GGA-PBEsol gives Nb substituting for V in VRh3 (space group Pm-3m) (1 in 8) a DOS within ~0.4 eV of EF of 0.716 states/eV per atom. GGA-PBEsol gives a neutral Mn-on-Mo antisite defect (MnMo) in Mn₃CrMo₂ (space group R3̄m, rhombohedral) (24-atom cell) a DOS within ~0.4 eV of EF of 1.285 states/eV per atom, a spin polarization near EF of -6.44 %, a cell spin magnetic moment of 0.812 μB and a maximum local spin moment of 2.395 μB.